Compound  System  Theory  Average effective coordination number of La  Mean bond length of lanthanum atoms [Å]  Average effective coordination number of Zr  Mean bond length of zirconium atoms [Å]  Average effective coordination number of Sc  Mean bond length of scandium atoms [Å]
tetragonal (P42/nmc) ZrO2 with La on 3.12% of the cation sites, Sc on 3.12% of the cation sites and compensating vacancies on 1.56% of the O sites  stress-free, one quasi-random Zr30LaScO63 cell  r2SCAN+rVV10  7.7  2.435  6.7  2.154  6.1  2.142